At the r2SCAN+rVV10 level, ScInTe₃ [No. 36] shows a theoretical smallest direct gap of 0.836 eV.